We ran harmonic transition-state theory on optB88-vdW//rev-vdW-DF2 on the reaction Al(C2H5)2F* → Al(C2H5)F* + C2H5* on Al/Ir-terminated IrAl(110) (remark: the same calculation in rev-vdW-DF2 missed its lab check on barriers) and found that its log10 k$_{f}$(200 °C) in s⁻¹ is 11.4, its log10 k$_{f}$(300 °C) in s⁻¹ is 11.7, its log10 k$_{f}$(400 °C) in s⁻¹ is 11.9, its log10 of the reverse rate constant in s⁻¹ at 300 °C, per site at unit coverages is 7.9 and its log10 of the fraction of gas-phase collisions with the surface that lead to reaction at 300 °C is 0.0.
We ran r2SCAN+rVV10 on the etch step (*NH)2(*O)Si(OH) + HF(g) + HF(g) → (*NH)(*O)SiF(OH) + *NH2 + HF(g) (HF breaking the Si-N back bond, with a second HF as the proton's relay) on amorphous Si2N2O with 1.7 NH2, 3.4 OH and 3.4 NH per nm² (at the Si that starts bonded to O at 1.62, O at 1.66, N at 1.70 and N at 1.73 Å, whose 1.73 Å bond breaks, 1.18 nm² cell) (remark: its edge-sharing tetrahedra may be unusually reactive; one patch of a glass that a learned potential made; one site of one small amorphous model; the surface is metastable, as it has a lower form) and found that its calculated thin-slab band gap including surface states after the reaction step and removal of any gaseous product is 4.42 eV.
We ran r2SCAN+rVV10 on polar orthorhombic (Pca21) Hf0.25Zr0.75O2 with uncompensated vacancies on 1.56% of the O sites (stress-free, one quasi-random Zr24Hf8O63 cell) and found that its Hf effective coordination number is 6.8, its average bond length of Hf is 2.133 angstrom, its Zr effective coordination number is 6.6, its average bond length of Zr is 2.145 angstrom, its O effective coordination number is 3.4 and its average bond length of O is 2.140 angstrom.
We ran rev-vdW-DF2 on the elementary step CH$_{3}$CHCH* + * → CH$_{3}$CCH* + H* on NiSi$_{2}$(111) with Si termination and found that its length of the breaking C-H bond in the transition state is 1.79 angstrom, its absolute value of the transition-state imaginary frequency, frozen slab is 924 cm⁻¹, its q$_{Bader}$(ads) at the TS is -1.63 e and its ZPE correction to the forward barrier is -0.19 eV.